Simulation summary

PBEsol (partly with r2SCAN force constants) + T-matrix and Boltzmann transport predicts that a substitutional C impurity at the N site in wurtzite aluminum nitride (P63mc, no. 186) (defect charge -1, conc. 1E20 cm-3, w/o free-carrier scattering, directional avg.) (remark: the same calculation in r2SCAN missed its lab check on dopants that give free carriers; the defect's scattering is probably a little low; the change in the bonds probably reaches beyond the atoms calculated) has a phonon thermal conductivity at 300 K with defect-induced force-constant changes but no mass difference of 267 W/m-K.